Relaxed structures from a DFT study of these cases:
- an O vacancy with added 2 F near the interface of GeO2 on Ge(001)
- an O vacancy near the interface of GeO2 on Ge(001)

They can include metastable forms and reference structures, such as a clean host or a free molecule. Learned potentials proposed many of the starting structures, and made any amorphous part.

A periodic cell (F2Ge124H6O62), relaxed in r2SCAN:
194
Lattice="11.3532 0 0 0 11.3532 0 0.4811 -0.3806 28.5721" pbc="T T T"
O 4.976 4.814 0.113
H 4.302 9.301 0.063
O 5.768 0.55 0.545
O 3.133 2.801 0.829
O 8.564 8.205 0.778
H 11.122 5.407 1.034
Ge 7.182 1.34 1.296
Ge 2.007 7.424 1.286
Ge 9.747 9.448 1.314
Ge 1.95 1.619 1.455
Ge 4.252 4.006 1.515
Ge 10.152 4.339 1.535
Ge 3.833 9.157 1.493
Ge 7.426 7.092 1.643
Ge 8.566 11.158 2.643
Ge 2.906 5.608 2.744
Ge 0.163 8.364 2.666
Ge 3.02 11.151 2.729
Ge 0.142 2.717 2.752
Ge 5.883 2.753 2.825
Ge 5.705 8.327 2.852
Ge 8.702 5.57 3.024
Ge 10.029 1.231 4.086
Ge 4.457 1.226 4.168
Ge 1.512 4.166 4.192
Ge 1.484 9.846 4.16
Ge 7.152 9.829 4.172
Ge 7.22 4.137 4.314
Ge 4.359 6.879 4.272
Ge 10.177 7.014 4.273
Ge 2.976 2.689 5.536
Ge 8.664 2.653 5.601
Ge 2.921 8.385 5.585
Ge 8.633 8.423 5.577
Ge 11.418 11.221 5.593
Ge 0.156 5.544 5.69
Ge 5.766 5.508 5.71
Ge 5.814 11.217 5.666
Ge 1.519 1.296 6.975
Ge 10.052 4.1 7.037
Ge 7.218 6.989 7.015
Ge 4.356 9.783 7.024
Ge 7.241 1.274 7.064
Ge 4.347 4.062 7.068
Ge 1.561 6.966 7.078
Ge 10.022 9.814 7.051
Ge 11.475 2.69 8.449
Ge 8.609 5.538 8.416
Ge 2.925 11.218 8.401
Ge 5.794 2.671 8.468
Ge 2.956 5.516 8.486
Ge 5.785 8.374 8.455
Ge 11.447 8.371 8.451
Ge 8.625 11.214 8.502
Ge 1.536 9.792 9.841
Ge 4.339 1.254 9.851
Ge 10.058 1.287 9.898
Ge 1.516 4.099 9.899
Ge 7.198 4.137 9.852
Ge 4.39 6.933 9.889
Ge 10.011 6.942 9.856
Ge 7.189 9.788 9.904
Ge 2.956 2.674 11.301
Ge 8.622 2.75 11.271
Ge 5.787 5.505 11.319
Ge 11.414 5.524 11.277
Ge 8.605 8.344 11.309
Ge 2.949 8.367 11.266
Ge 5.721 11.192 11.288
Ge 11.483 11.184 11.274
Ge 7.12 1.355 12.609
Ge 1.556 1.216 12.706
Ge 1.487 6.958 12.651
Ge 4.343 9.752 12.747
Ge 10.071 9.765 12.688
Ge 4.348 4.102 12.752
Ge 10.016 4.142 12.756
Ge 7.187 6.918 12.752
Ge 8.566 -0.087 13.89
Ge 11.487 2.659 14.056
Ge 2.86 5.539 14.084
Ge 5.747 2.672 14.192
Ge 8.616 5.578 14.23
Ge 5.749 8.321 14.174
Ge 11.493 8.335 14.159
Ge 2.916 11.13 14.197
Ge 10.016 1.208 15.344
Ge 7.294 9.819 15.357
Ge 1.496 4.074 15.509
Ge 4.379 1.125 15.603
Ge 7.194 4.109 15.616
Ge 4.168 6.978 15.589
Ge 10.09 6.975 15.67
Ge 1.53 9.715 15.704
Ge 9.158 9.018 16.705
Ge 10.938 10.797 16.717
Ge 8.888 2.799 16.788
Ge 5.388 5.279 16.813
Ge 3.105 2.804 16.87
Ge 11.26 5.241 16.947
Ge 5.96 11.108 16.873
O 4.482 3.845 17.245
O 9.963 4.093 17.284
Ge 2.925 8.364 17.302
H 6.789 0.679 17.761
O 11.069 0.277 18.301
H 0.471 5.553 18.316
O 8.472 9.194 18.348
O 8.525 2.05 18.358
F 5.24 6.054 18.416
Ge 4.718 9.678 18.396
O 2.419 2.457 18.47
O 2.018 7.388 18.551
F 7.556 6.708 18.658
O 4.04 11.074 19.266
O 10.648 7.685 19.397
O 6.958 3.971 19.493
O 5.559 8.67 19.594
O 1.29 9.766 19.649
Ge 8.412 3.01 19.811
Ge 0.976 8.049 19.81
Ge 9.284 8.732 19.828
Ge 11.363 10.946 19.873
Ge 6.666 7.396 19.997
Ge 2.781 3.043 20.081
O 9.902 3.874 20.086
O 4.046 4.255 20.088
Ge 5.688 4.473 20.61
O 9.969 10.151 20.578
O 1.384 3.889 20.685
Ge 4.133 0.251 20.916
O 8.06 8.055 20.859
O 0.515 0.837 20.958
O 5.993 6.152 21.033
O 3.195 1.701 21.113
O 8.17 1.984 21.201
O 5.794 0.619 21.334
Ge 11.12 3.89 21.338
O 1.257 7.621 21.482
O 3.572 10.281 21.901
Ge 6.659 1.942 22.084
O 5.918 3.524 22.065
O 10.896 5.436 22.083
Ge 11.478 1.115 22.649
O 10.819 2.73 22.602
O 5.687 8.405 22.559
Ge 0.436 6.747 22.775
O 10.355 -0.069 23.215
Ge 4.464 9.523 23.19
O 10.463 7.573 23.619
O 1.529 1.055 23.685
O 3.546 2.999 23.738
O 7.728 6.402 23.695
Ge 6.143 7.168 23.747
O 6.988 1.619 23.753
O 1.725 6.279 23.869
O 4.688 6.151 23.96
H 4.015 3.74 24.141
O 3.261 8.655 24.116
O 5.094 10.84 24.152
Ge 3.204 6.96 24.542
O 8.018 10.436 24.45
Ge 6.636 0.141 24.606
Ge 9.257 6.719 24.598
Ge 2.23 2.33 24.654
Ge 9.62 -0.239 24.803
O 1.025 3.563 24.914
O 10.065 5.238 25.079
O 6.087 8.246 25.144
H 9.586 1.059 25.584
O 10.392 9.796 25.633
Ge 11.248 4.32 25.989
O 8.751 7.587 26.046
O 2.871 1.602 26.109
O 6.519 0.642 26.28
O 3.099 6.699 26.272
O 1.654 10.295 26.386
Ge 7.106 7.981 26.525
O 10.385 3.015 26.797
O 0.503 7.775 26.86
Ge 11.536 9.486 26.883
Ge 2.684 0.166 27.066
O 0.836 5.141 27.227
O 6.372 6.577 27.256
Ge 1.743 6.65 27.414
O 4.219 10.728 27.372
O 6.918 9.419 27.503
Ge 5.956 10.907 27.513
O 8.088 4.321 27.643
Ge 9.341 3.213 28.207
Ge 6.923 5.389 28.426
O 1.807 0.573 28.524
O 8.605 1.632 28.52
O 10.863 9.9 28.452

A periodic cell (F2Ge124H6O62), relaxed in r2SCAN:
194
Lattice="11.3532 0 0 0 11.3532 0 0.4811 -0.3806 28.5721" pbc="T T T"
O 4.979 4.817 0.113
H 4.323 9.288 0.066
O 5.878 0.365 0.567
O 3.139 2.799 0.834
O 8.56 8.246 0.777
H 11.124 5.407 1.008
Ge 7.208 1.316 1.29
Ge 2.031 7.424 1.29
Ge 9.755 9.471 1.316
Ge 1.941 1.638 1.476
Ge 4.259 4.008 1.516
Ge 10.153 4.348 1.527
Ge 3.843 9.171 1.496
Ge 7.413 7.119 1.597
Ge 0.174 8.37 2.652
Ge 3.019 11.162 2.731
Ge 8.598 11.177 2.667
Ge 0.145 2.745 2.771
Ge 5.888 2.738 2.805
Ge 2.925 5.614 2.754
Ge 5.714 8.343 2.852
Ge 8.688 5.59 2.99
Ge 10.048 1.25 4.108
Ge 4.462 1.234 4.17
Ge 1.521 4.187 4.205
Ge 7.163 9.843 4.175
Ge 1.489 9.85 4.159
Ge 7.227 4.138 4.288
Ge 4.376 6.892 4.277
Ge 10.171 7.024 4.254
Ge 2.987 2.704 5.543
Ge 8.668 2.674 5.604
Ge 2.93 8.396 5.587
Ge 8.644 8.435 5.576
Ge 11.435 11.23 5.602
Ge 5.784 5.511 5.701
Ge 0.154 5.567 5.689
Ge 5.822 11.23 5.671
Ge 1.533 1.308 6.98
Ge 10.058 4.118 7.041
Ge 7.232 6.994 7.012
Ge 4.361 9.797 7.03
Ge 7.247 1.292 7.069
Ge 4.362 4.082 7.072
Ge 1.565 6.985 7.081
Ge 10.03 9.825 7.056
Ge 11.486 2.706 8.447
Ge 8.623 5.556 8.428
Ge 5.796 8.38 8.447
Ge 2.934 11.235 8.414
Ge 5.803 2.69 8.479
Ge 2.969 5.539 8.487
Ge 11.458 8.39 8.463
Ge 8.637 11.233 8.504
Ge 4.342 1.278 9.865
Ge 10.078 1.3 9.903
Ge 1.53 4.117 9.893
Ge 7.214 4.151 9.865
Ge 4.402 6.958 9.9
Ge 10.026 6.96 9.873
Ge 1.542 9.813 9.859
Ge 7.192 9.8 9.891
Ge 11.496 -0.146 11.303
Ge 2.949 2.695 11.318
Ge 8.649 2.761 11.277
Ge 5.795 5.519 11.328
Ge 11.447 5.54 11.281
Ge 2.969 8.405 11.284
Ge 8.61 8.375 11.308
Ge 5.725 11.201 11.28
Ge 7.139 1.345 12.587
Ge 1.52 6.98 12.657
Ge 7.194 6.95 12.743
Ge 10.061 9.795 12.706
Ge 1.565 1.238 12.753
Ge 4.345 4.122 12.763
Ge 10.065 4.144 12.755
Ge 4.341 9.809 12.781
Ge 8.557 -0.062 13.934
Ge 5.756 2.644 14.143
Ge 11.499 2.665 14.125
Ge 2.888 5.581 14.122
Ge 11.508 8.364 14.139
Ge 8.658 5.593 14.171
Ge 5.746 8.353 14.167
Ge 2.94 -0.154 14.287
Ge 9.978 1.238 15.424
Ge 7.271 9.823 15.383
Ge 1.554 4.089 15.549
Ge 7.203 4.108 15.466
Ge 4.195 7.045 15.624
Ge 10.135 6.965 15.622
Ge 4.457 1.182 15.715
Ge 1.487 9.752 15.719
Ge 5.574 5.389 16.713
Ge 9.127 8.939 16.674
Ge 8.808 2.872 16.816
Ge 10.862 10.779 16.76
Ge 3.282 2.99 16.947
Ge 11.273 5.241 16.95
Ge 5.972 11.047 17.001
O 9.891 4.181 17.245
Ge 2.866 8.403 17.306
O 4.533 4.153 17.422
H 6.847 0.573 17.894
F 6.288 6.21 18.083
H 0.438 5.506 18.344
O 8.351 8.823 18.28
O 10.938 0.247 18.359
O 8.285 2.297 18.419
O 2.592 2.656 18.547
O 1.966 7.327 18.484
Ge 4.6 9.678 18.518
O 4.036 -0.209 19.369
O 10.588 7.505 19.407
O 1.174 9.658 19.55
O 5.037 8.29 19.59
Ge 0.911 7.939 19.759
Ge 9.187 8.524 19.782
Ge 8.463 3.196 19.908
O 7.186 4.414 19.866
Ge 11.255 10.82 19.884
O 10.109 3.767 20.009
Ge 2.941 3.249 20.154
O 4.253 4.419 20.239
F 6.758 9.936 20.53
O 9.849 9.977 20.513
O 1.525 4.091 20.734
O 8.011 7.679 20.752
Ge 6.33 8.227 20.766
Ge 5.829 4.723 20.93
Ge 4.151 0.42 20.985
O 0.538 0.631 20.988
O 3.151 1.831 21.153
O 8.206 2.162 21.295
Ge 11.246 3.896 21.328
O 5.765 0.901 21.423
O 1.221 7.573 21.445
O 5.918 6.391 21.54
O 3.649 10.433 21.989
O 10.866 5.385 22.122
Ge 6.722 2.109 22.218
O 6.013 3.704 22.34
O 10.969 2.691 22.548
O 5.746 8.531 22.5
Ge 11.52 1.044 22.645
Ge 11.725 6.75 22.755
O 10.321 -0.063 23.218
Ge 4.496 9.623 23.267
Ge 6.066 6.878 23.452
O 10.358 7.561 23.536
O 7.708 6.218 23.626
O 1.537 0.987 23.729
O 3.56 2.951 23.767
O 4.51 6.061 23.815
O 7.082 1.668 23.853
O 1.622 6.37 23.924
O 3.28 8.661 24.033
H 3.91 3.8 24.068
O 5.17 10.831 24.303
Ge 9.196 6.658 24.527
Ge 3.161 6.978 24.517
O 8.037 10.445 24.524
Ge 6.706 0.203 24.7
Ge 2.213 2.31 24.66
Ge 9.669 -0.278 24.834
O 1.022 3.561 24.886
O 5.976 8.004 24.873
O 10.081 5.25 25.083
O 10.464 9.725 25.584
H 9.683 0.996 25.657
O 8.639 7.579 25.916
Ge 11.262 4.325 25.98
O 2.829 1.609 26.137
O 3.104 6.777 26.255
Ge 6.953 7.889 26.304
O 6.535 0.695 26.366
O 1.677 10.263 26.441
O 10.395 3.026 26.794
Ge 11.54 9.467 26.908
O 0.485 7.755 26.957
Ge 2.648 0.188 27.111
O 6.298 6.507 27.144
O 0.895 5.122 27.199
O 6.74 9.339 27.253
Ge 1.77 6.644 27.424
O 4.192 10.798 27.458
Ge 5.935 10.881 27.512
O 8.092 4.33 27.633
Ge 9.339 3.218 28.2
Ge 6.905 5.409 28.371
O 10.814 9.938 28.435
O 8.597 1.637 28.506
O 1.755 0.609 28.553

A periodic cell (F2Ge124H6O62), relaxed in r2SCAN:
194
Lattice="11.3532 0 0 0 11.3532 0 0.4811 -0.3806 28.5721" pbc="T T T"
O 4.983 4.844 0.108
H 4.341 9.281 0.077
O 5.893 0.395 0.55
O 3.144 2.827 0.831
O 8.564 8.269 0.788
H 11.121 5.428 1.007
Ge 7.218 1.334 1.291
Ge 2.044 7.441 1.31
Ge 9.759 9.492 1.322
Ge 1.946 1.666 1.471
Ge 4.27 4.032 1.512
Ge 10.156 4.369 1.538
Ge 3.853 9.189 1.504
Ge 7.412 7.14 1.593
Ge 0.186 8.396 2.657
Ge 3.029 11.189 2.724
Ge 8.612 11.202 2.673
Ge 0.161 2.773 2.777
Ge 5.902 2.762 2.801
Ge 2.945 5.636 2.766
Ge 5.726 8.367 2.859
Ge 8.692 5.618 2.992
Ge 10.066 1.276 4.111
Ge 4.475 1.261 4.166
Ge 1.54 4.213 4.212
Ge 1.506 9.878 4.16
Ge 7.18 9.868 4.179
Ge 7.241 4.161 4.289
Ge 4.396 6.916 4.287
Ge 10.181 7.051 4.253
Ge 3.01 2.733 5.546
Ge 8.689 2.703 5.605
Ge 2.951 8.427 5.59
Ge 8.665 8.466 5.58
Ge 0.104 11.26 5.605
Ge 5.808 5.536 5.706
Ge 0.173 5.599 5.688
Ge 5.84 11.262 5.668
Ge 1.559 1.337 6.981
Ge 10.082 4.147 7.04
Ge 7.26 7.02 7.012
Ge 4.387 9.829 7.029
Ge 7.27 1.322 7.067
Ge 4.388 4.111 7.077
Ge 1.586 7.017 7.082
Ge 10.055 9.854 7.058
Ge 2.963 -0.085 8.415
Ge 0.163 2.74 8.445
Ge 8.658 5.59 8.43
Ge 5.826 8.412 8.441
Ge 8.664 -0.088 8.503
Ge 5.834 2.721 8.482
Ge 2.996 5.574 8.487
Ge 11.487 8.425 8.468
Ge 4.376 1.309 9.866
Ge 10.111 1.332 9.898
Ge 1.563 4.149 9.891
Ge 7.249 4.188 9.863
Ge 4.428 7.002 9.896
Ge 10.065 6.989 9.88
Ge 1.574 9.85 9.862
Ge 7.228 9.824 9.887
Ge 5.756 -0.136 11.271
Ge 11.532 -0.107 11.304
Ge 2.985 2.732 11.316
Ge 8.694 2.8 11.271
Ge 5.828 5.567 11.312
Ge 11.499 5.579 11.29
Ge 3.001 8.448 11.292
Ge 8.654 8.411 11.312
Ge 7.185 1.36 12.549
Ge 4.381 4.176 12.744
Ge 1.57 7.021 12.679
Ge 7.223 6.993 12.735
Ge 10.119 9.822 12.714
Ge 1.603 1.277 12.755
Ge 10.12 4.178 12.754
Ge 4.369 9.85 12.798
Ge 8.608 -0.026 13.912
Ge 5.794 2.672 14.07
Ge 11.564 2.712 14.142
Ge 2.951 5.633 14.146
Ge 8.696 5.63 14.139
Ge 5.776 8.388 14.176
Ge 11.571 8.404 14.177
Ge 2.966 -0.104 14.308
Ge 10.041 1.254 15.405
Ge 7.252 4.099 15.378
Ge 7.3 9.879 15.354
Ge 1.618 4.154 15.579
Ge 10.148 6.997 15.611
Ge 4.483 1.297 15.678
Ge 4.27 7.069 15.684
Ge 1.565 9.782 15.794
Ge 5.702 5.391 16.681
Ge 9.132 8.968 16.654
Ge 8.861 2.901 16.756
Ge 10.884 10.79 16.771
Ge 5.995 -0.183 16.909
Ge 11.295 5.288 16.945
Ge 3.371 3.101 17.001
O 9.974 4.158 17.251
Ge 2.959 8.417 17.423
O 4.641 4.241 17.525
H 6.892 0.672 17.803
F 6.786 6.204 17.794
O 8.316 8.846 18.237
O 8.276 2.321 18.332
H 0.44 5.593 18.34
O 10.851 0.27 18.365
Ge 4.686 9.888 18.517
O 2.618 2.708 18.557
O 1.962 7.413 18.581
O 3.862 -0.059 19.253
O 10.518 7.537 19.479
F 5.053 6.91 19.577
O 1.055 9.717 19.643
O 7.023 4.289 19.846
Ge 0.843 7.992 19.821
Ge 9.079 8.539 19.768
Ge 8.379 3.155 19.857
O 5.679 9.368 19.9
Ge 11.108 10.864 19.91
O 9.971 3.831 20.056
Ge 2.85 3.199 20.217
O 4.122 4.393 20.413
O 9.682 10.02 20.504
Ge 6.089 7.821 20.657
O 7.852 7.776 20.735
O 1.399 3.998 20.752
Ge 4.056 0.357 20.93
O 11.701 0.714 20.997
Ge 5.743 4.551 21.011
O 8.155 1.993 21.147
O 3.099 1.781 21.204
O 5.729 0.675 21.344
Ge 11.123 3.896 21.366
O 1.197 7.581 21.486
O 6.042 6.16 21.709
O 3.528 10.348 21.898
Ge 6.715 1.88 22.126
O 10.821 5.409 22.143
O 5.976 3.448 22.34
O 5.608 8.364 22.395
O 10.805 2.72 22.608
Ge 11.372 1.074 22.675
Ge 11.717 6.74 22.794
Ge 4.423 9.532 23.144
O 10.192 -0.051 23.247
Ge 6.09 6.822 23.516
O 10.373 7.564 23.597
O 1.422 0.981 23.714
O 7.175 1.424 23.729
O 3.508 2.908 23.747
O 7.735 6.18 23.745
O 4.534 6.017 23.916
O 1.628 6.305 23.93
O 3.244 8.607 24.007
H 3.911 3.702 24.121
O 5.142 10.748 24.148
Ge 3.152 6.938 24.539
Ge 6.678 0.04 24.648
Ge 2.167 2.265 24.646
Ge 9.223 6.664 24.604
O 8.019 10.276 24.617
O 6.031 8.049 24.84
O 1.011 3.54 24.898
Ge 9.618 11.009 24.881
O 10.118 5.265 25.151
O 10.551 9.709 25.55
H 9.579 0.906 25.737
Ge 11.289 4.31 26.019
O 8.671 7.605 25.984
O 2.809 1.536 26.096
O 6.458 0.638 26.275
O 3.088 6.806 26.281
Ge 6.971 7.91 26.302
O 1.724 10.167 26.525
O 10.409 3.016 26.823
Ge 11.543 9.429 26.932
O 11.797 7.711 27.026
Ge 2.635 0.162 27.133
O 6.303 6.507 27.104
O 0.951 5.085 27.228
O 6.715 9.33 27.284
Ge 1.773 6.635 27.462
O 4.186 10.817 27.525
Ge 5.927 10.885 27.512
O 8.103 4.346 27.639
Ge 9.344 3.23 28.214
Ge 6.909 5.434 28.355
O 10.783 9.953 28.423
O 8.591 1.652 28.497
O 1.738 0.648 28.551

A periodic cell (F2Ge124H6O62), relaxed in r2SCAN:
194
Lattice="11.3532 0 0 0 11.3532 0 0.4811 -0.3806 28.5721" pbc="T T T"
O 4.978 4.824 0.099
H 4.296 9.34 0.067
O 5.78 0.534 0.508
O 3.133 2.809 0.816
O 8.557 8.231 0.769
H 11.113 5.416 1.011
Ge 7.177 1.346 1.282
Ge 2.016 7.445 1.303
Ge 9.744 9.462 1.327
Ge 1.953 1.632 1.466
Ge 4.25 4.016 1.506
Ge 10.15 4.354 1.538
Ge 3.838 9.187 1.501
Ge 7.42 7.117 1.632
Ge 8.563 11.176 2.647
Ge 2.912 5.618 2.748
Ge 0.16 8.377 2.675
Ge 3.018 11.17 2.748
Ge 0.143 2.734 2.758
Ge 5.878 2.759 2.817
Ge 5.704 8.345 2.857
Ge 8.694 5.588 3.017
Ge 10.03 1.245 4.092
Ge 4.461 1.242 4.181
Ge 1.515 4.18 4.2
Ge 7.154 9.844 4.18
Ge 1.483 9.857 4.171
Ge 7.22 4.144 4.306
Ge 4.362 6.892 4.278
Ge 10.173 7.023 4.277
Ge 2.981 2.706 5.548
Ge 8.665 2.667 5.606
Ge 2.922 8.396 5.595
Ge 8.636 8.435 5.585
Ge 11.417 11.233 5.603
Ge 5.773 5.517 5.711
Ge 0.155 5.556 5.697
Ge 5.818 11.231 5.678
Ge 1.523 1.308 6.981
Ge 10.054 4.11 7.046
Ge 7.225 6.995 7.022
Ge 4.358 9.795 7.035
Ge 7.246 1.287 7.076
Ge 4.355 4.08 7.079
Ge 1.561 6.979 7.089
Ge 10.023 9.823 7.063
Ge 8.617 5.549 8.43
Ge 2.927 11.232 8.413
Ge 5.801 2.686 8.482
Ge 11.481 2.7 8.456
Ge 2.963 5.533 8.497
Ge 5.789 8.381 8.459
Ge 11.448 8.382 8.468
Ge 8.629 11.224 8.515
Ge 4.343 1.269 9.863
Ge 10.07 1.293 9.907
Ge 1.526 4.109 9.905
Ge 7.209 4.149 9.872
Ge 10.02 6.947 9.88
Ge 4.396 6.951 9.906
Ge 1.537 9.806 9.855
Ge 7.189 9.791 9.911
Ge 2.961 2.689 11.317
Ge 8.646 2.758 11.282
Ge 5.791 5.518 11.335
Ge 11.44 5.53 11.296
Ge 8.598 8.347 11.323
Ge 2.958 8.396 11.284
Ge 5.719 11.195 11.293
Ge 11.489 11.195 11.297
Ge 7.133 1.35 12.595
Ge 1.568 1.228 12.731
Ge 1.521 6.968 12.668
Ge 10.067 9.767 12.697
Ge 4.351 4.116 12.771
Ge 10.046 4.144 12.772
Ge 7.181 6.929 12.778
Ge 4.342 9.78 12.783
Ge 8.561 -0.084 13.901
Ge 11.516 2.662 14.1
Ge 2.891 5.568 14.13
Ge 5.766 2.66 14.165
Ge 8.612 5.55 14.219
Ge 5.719 8.324 14.203
Ge 11.499 8.335 14.155
Ge 2.926 -0.179 14.258
Ge 10.014 1.198 15.36
Ge 7.27 9.817 15.354
Ge 1.551 4.087 15.544
Ge 7.157 4.102 15.576
Ge 10.092 6.948 15.629
Ge 4.407 1.199 15.655
Ge 4.213 6.96 15.672
Ge 1.489 9.738 15.718
Ge 8.852 2.815 16.738
Ge 9.082 8.921 16.684
Ge 10.853 10.75 16.74
Ge 3.291 3.004 16.928
Ge 11.255 5.227 16.936
Ge 5.702 5.525 16.927
F 7.064 6.831 16.866
Ge 5.963 11.11 16.897
O 4.624 4.058 17.34
O 9.943 4.089 17.265
Ge 2.869 8.349 17.286
H 6.802 0.622 17.836
O 11.013 0.269 18.312
O 8.439 2.11 18.329
H 0.417 5.537 18.326
O 8.329 8.922 18.318
Ge 4.595 9.748 18.388
O 2.505 2.59 18.485
O 1.962 7.359 18.541
F 5.581 6.042 18.686
O 3.907 -0.184 19.227
O 10.558 7.578 19.495
O 7.144 4.221 19.573
O 1.179 9.699 19.654
Ge 8.463 3.06 19.784
Ge 0.904 7.981 19.8
Ge 9.188 8.651 19.794
O 5.341 8.854 19.785
Ge 11.274 10.9 19.864
O 10.021 3.794 20.043
Ge 2.834 3.144 20.101
O 4.062 4.388 20.125
O 9.828 10.118 20.498
Ge 5.732 4.596 20.552
O 1.44 3.942 20.779
Ge 6.26 7.817 20.765
Ge 4.11 0.322 20.87
O 7.984 7.98 20.875
O 0.52 0.743 20.96
O 3.222 1.784 21.138
O 8.17 2.003 21.148
O 5.788 0.614 21.298
O 5.899 6.197 21.316
Ge 11.157 3.855 21.359
O 1.243 7.545 21.465
O 3.592 10.313 21.858
Ge 6.651 1.972 22.009
O 5.906 3.539 21.963
O 10.853 5.371 22.146
O 5.744 8.381 22.498
Ge 11.508 1.063 22.642
O 10.832 2.669 22.595
Ge 0.398 6.713 22.762
O 10.401 -0.135 23.216
Ge 4.458 9.575 23.156
O 10.419 7.557 23.585
O 1.564 1.032 23.674
O 6.963 1.657 23.691
O 7.723 6.299 23.674
Ge 6.122 6.997 23.732
O 3.565 2.985 23.758
O 4.616 6.098 23.919
O 1.675 6.297 23.899
O 3.298 8.625 24.014
H 3.996 3.758 24.141
O 5.149 10.805 24.144
O 8.025 10.469 24.423
Ge 3.165 6.956 24.538
Ge 6.666 0.198 24.58
Ge 2.228 2.325 24.649
Ge 9.251 6.686 24.587
Ge 9.646 -0.255 24.797
O 1.011 3.552 24.885
O 6.056 8.174 25.033
O 10.071 5.235 25.104
H 9.628 1.058 25.555
O 10.367 9.773 25.653
Ge 11.268 4.313 25.995
O 8.705 7.593 25.986
O 2.837 1.615 26.124
O 6.506 0.691 26.247
O 3.107 6.769 26.268
O 1.634 10.305 26.376
Ge 7.057 7.972 26.457
O 10.397 3.021 26.808
O 0.499 7.772 26.865
Ge 11.528 9.483 26.898
Ge 2.663 0.172 27.072
O 0.891 5.136 27.2
O 6.348 6.569 27.203
O 4.212 10.737 27.311
Ge 1.754 6.667 27.432
O 6.876 9.434 27.381
Ge 5.942 10.936 27.47
O 8.096 4.347 27.631
Ge 9.337 3.229 28.211
Ge 6.918 5.41 28.41
O 1.811 0.555 28.543
O 8.586 1.651 28.5
O 10.866 9.912 28.461
